First-principles data

Within r²SCAN, the (100) surface plane of tetragonal Cu2MnSiS4 [I-42m] (10.6 Å film) is found to have an electron affinity of 5.62 eV. The (100) surface plane of tetragonal gadolinium vanadate [I41/amd] (10.8 Å film) was studied in GGA-PBEsol, where its electron affinity equals 4.52 eV.